| Crystal | Symmetry | System | Functional | Remark | Result |
|---|---|---|---|---|---|
| SrMg₅P₄ | P3̄m1 | - | Boltzmann equation in r2SCAN | - | share of the lattice thermal conductivity that is tunnelling between modes at 300 K by the Boltzmann equation in r2SCAN 11.29 %; ratio of the best direction's lattice thermal conductivity to the worst's at 300 K by the Boltzmann equation in r2SCAN 1.14; lattice thermal conductivity in its worst direction at 300 K by the Boltzmann equation in r2SCAN 2.13 W/(m K); mean width of the phonons, as a share of their frequency, at 300 K by the Boltzmann equation in r2SCAN 3.49 %; mean lattice thermal conductivity in r2SCAN at 300 K 2.3 W/(m K) |
| HgGa₄As₄Te | P1 | - | HSE06 | - | theoretical least direct gap 0.88 eV |
| NaCaTiV₃Co₄Sb₆ | Pm | - | r2SCAN | - | bulk modulus 84 GPa |
| W₃NiZn₂C | Fd3̄m | - | r2SCAN | - | bulk modulus 268 GPa |
| MgHfTeO₆ | P312 | (112̄2) facet | r2SCAN | - | surface energy 1.51 J/m² |
| delafossite CuInO₂ | R3̄m | - | r2SCAN+rVV10 | - | density 6.45 g/cm³; energy above competing phases 34 meV/atom; cohesive energy 4.46 eV/atom |
| Zr₄BeB₇ | P6̄m2 | spin-orbit: if heavy | r2SCAN | - | resistivity at 300 K of a square wire 8 nm wide in r2SCAN, with any correction for spin-orbit coupling 25.0 μΩ cm |
| Ti2CuC | P63/mmc | - | r2SCAN | the magnetic order is undecided | net moment 0.12 μB per atom |
| In₃AsS₃ | Cm | - | derived from AMSET without the carriers' screening of phonons (r2SCAN's bands fitted to HSE06's, with spin-orbit coupling), and from the phonons' Boltzmann equation (r2SCAN+rVV10) | - | peak figure of merit with electrons at 600 K for the lattice scaled from 300 K 0.15 |
| Sn5Te7 | C2/m | - | r2SCAN+rVV10 | - | shear modulus 13 GPa; Young's modulus 35 GPa |
| Ga₅As₅H₅IBr₄ | Cm | - | r2SCAN+rVV10 | - | theoretical Kane energy of the transition across the least direct gap 7.31 eV |
| Cs₂RbGaOS₂ | P2₁/c | (011) facet | r2SCAN | - | ionization potential 3.14 eV |
| Ga₂SnTe | I4̄2d | temperature: 300 | r2SCAN+rVV10 | - | lattice thermal conductivity in its best direction at 300 K by the Boltzmann equation in r2SCAN 9.37 W/(m K); mean lattice thermal conductivity with one isotope of each element at 300 K by the Boltzmann equation in r2SCAN 9.18 W/(m K); share of the heat-carrying phonons' scattering that is by four-phonon collisions at 300 K by the Boltzmann equation in r2SCAN 12.0 %; free path beyond which half of the heat is carried at 300 K by the Boltzmann equation in r2SCAN 125.4 nm; lattice thermal conductivity along a at 300 K by the Boltzmann equation in r2SCAN 9.37 W/(m K); lattice thermal conductivity along b at 300 K by the Boltzmann equation in r2SCAN 9.37 W/(m K) |
| InAl₄Sb₅ | I4̄ | carriers: electrons | a thermal average over PBEsol's bands (fitted to HSE06's, with spin-orbit coupling) | - | electrons' conductivity mass on HSE06's bands 0.294 mₑ |
| K₂Cu₃O₂I | R3̄m | - | r2SCAN | - | theoretical least direct gap 1.91 eV; theoretical band gap with spin-orbit coupling 1.88 eV |
| CsHgGaTe₃ | C2/c | temperature: 300 | Boltzmann equation in PET-MAD, on a structure that the potential relaxed and DFT didn't | - | mean lattice thermal conductivity at 300 K by the Boltzmann equation in a learned potential 0.35 W/(m K); lattice thermal conductivity in its best direction at 300 K by the Boltzmann equation in a learned potential 0.42 W/(m K); lattice thermal conductivity in its worst direction at 300 K by the Boltzmann equation in a learned potential 0.22 W/(m K); ratio of the best direction's lattice thermal conductivity to the worst's at 300 K by the Boltzmann equation in a learned potential 1.88; mean lattice thermal conductivity with one isotope of each element at 300 K by the Boltzmann equation in a learned potential 0.36 W/(m K); mean width of the phonons, as a share of their frequency, at 300 K by the Boltzmann equation in a learned potential 4.95 % |
| CaGaC₃ | P6/mmm | spin-orbit: if heavy | r2SCAN | - | resistivity at 300 K of a square wire 8 nm wide in r2SCAN, with any correction for spin-orbit coupling 22.7 μΩ cm |
| ScInS₂ | R3̄m | - | r2SCAN+rVV10 | - | net moment 0.00 μB per atom |
| GaRhO3 | P63/mmc | temperature: 300 | HSE06 | - | lattice thermal conductivity in its best direction at 300 K by the Boltzmann equation in HSE06 83.75 W/(m K); mean lattice thermal conductivity with one isotope of each element at 300 K by the Boltzmann equation in HSE06 68.18 W/(m K); share of the heat-carrying phonons' scattering that is by four-phonon collisions at 300 K by the Boltzmann equation in HSE06 5.7 %; free path beyond which half of the heat is carried at 300 K by the Boltzmann equation in HSE06 102.8 nm; lattice thermal conductivity along a at 300 K by the Boltzmann equation in HSE06 83.75 W/(m K); lattice thermal conductivity along b at 300 K by the Boltzmann equation in HSE06 83.75 W/(m K) |
| Ba₃Al₂Si₃ | P6̄2m | - | vdW-DF3-opt2 | - | energy of formation -0.37 eV per atom |
| Ge₂AsS₂ | C2/m | - | vdW-DF-cx | - | density 4.33 g/cm³; energy above competing phases 134 meV/atom; states at Fermi level 0.29 per eV per atom |
| SrAuO₂ | C2/m | - | r2SCAN's harmonic phonons | - | shift of the gap at 300 K at a fixed lattice, with r2SCAN's phonons -391 meV; zero-point shift of the gap at a fixed lattice, with r2SCAN's phonons -275 meV |
| Ba₈Bi₃C₆H₆Te₃I₄F₁₅ | P3 | - | HSE06 with spin-orbit coupling | - | spin splitting at the conduction edge in HSE06 276 meV; linear coefficient of the conduction edge's spin splitting in HSE06 2.87 eV Å; share of Rashba's pattern in the conduction edge's spins in HSE06 100 %; share of the conduction edge's spins on one axis in HSE06 50 %; overall share of the conduction edge's spins on one axis in HSE06 50 %; valley splitting of the valence edge in HSE06 0.000 meV |
| Fe₃CoSi₄ | P3 | double counting: fixed, bands: r2scan, kelvin: 600 | r2SCAN+DMFT at 600 K with a fixed double counting | - | resistivity's change with a tenth of the assumed scattering rate 27 %; paramagnet's electronic thermal conductivity at 600 K by DMFT 3.6 W/(m K) |